Simulation summary

Ra<sub>2</sub>LaCu<sub>2</sub>CoO<sub>7</sub> (space group Pmmm, orthorhombic) / r²SCAN+U / electron effective mass 0.79 m_e
Cs<sub>6</sub>Au<sub>2</sub>Br<sub>3</sub>Cl (space group C2/m, monoclinic) / r²SCAN+rVV10 / electron effective mass 0.65 m_e
AgVF6 (space group R-3m) / r2SCAN / electron effective mass 14.00 m_e
Ca<sub>2</sub>ZnZrS<sub>5</sub> (space group Cmc2<sub>1</sub>, orthorhombic) / r2SCAN / electron effective mass 0.61 m_e
RbHIF7 (space group P-1) / r2SCAN / electron effective mass 7.50 m_e
C<sub>26</sub>H<sub>32</sub>N<sub>6</sub>NiO<sub>8</sub> (space group P-1, triclinic) / r²SCAN+rVV10 / electron effective mass 33.00 m_e
Rb<sub>2</sub>TlTiI<sub>6</sub> (space group P-1, triclinic) / r²SCAN+U+rVV10 / electron effective mass 11.00 m_e
CsYBeF<sub>6</sub> (space group P2<sub>1</sub>/m, monoclinic) / r2SCAN / electron effective mass 1.10 m_e
In2TiO5 (space group Cmcm) / r2SCAN / electron effective mass 1.00 m_e
RbF·H<sub>2</sub>O (space group Pnma, orthorhombic) / r2SCAN / electron effective mass 0.51 m_e
Sr<sub>2</sub>NiBr<sub>6</sub> (space group P2<sub>1</sub>/c, monoclinic) / r²SCAN+U+rVV10 / electron effective mass 28.00 m_e
NaYbGeO4 (space group Pnma) / r2SCAN / electron effective mass 36.00 m_e
C<sub>7</sub>H<sub>7</sub>Cl<sub>2</sub>N (space group P2<sub>1</sub>/c, monoclinic) / r²SCAN+rVV10 / electron effective mass 3.80 m_e
Ta<sub>2</sub>PdS<sub>6</sub> (space group C2/m, monoclinic) / HSE06 + spin-orbit coupling / electron effective mass 0.46 m_e
Nd3FeGaS7 (space group P63) / r2SCAN / electron effective mass 5.60 m_e
C<sub>16</sub>H<sub>20</sub>Mo<sub>6</sub>N<sub>6</sub>NiO<sub>22</sub> (space group P-1, triclinic) / r²SCAN+rVV10 / electron effective mass 2.40 m_e
BiCu3S3 (space group P212121) / r2SCAN / electron effective mass 0.80 m_e
CsHfCl5 (space group Immm) / r²SCAN+rVV10 / electron effective mass 1.40 m_e
Ba<sub>2</sub>AmSbO<sub>6</sub> (space group R-3, rhombohedral) / r2SCAN / electron effective mass 3.10 m_e
NiTh(PO4)2 (space group P-3m1) / r²SCAN+U / electron effective mass 21.00 m_e
Ba<sub>3</sub>LaV<sub>3</sub>O<sub>12</sub> (space group Cm, monoclinic) / r2SCAN / electron effective mass 5.90 m_e
tetragonal arsenic pentoxide / r2SCAN / electron effective mass 0.40 m_e
YAsO<sub>3</sub> (space group P2<sub>1</sub>/m, monoclinic) / r2SCAN / electron effective mass 0.76 m_e
Na<sub>2</sub>PuCl<sub>5</sub> (space group Cmcm, orthorhombic) / r²SCAN+rVV10 / electron effective mass 13.00 m_e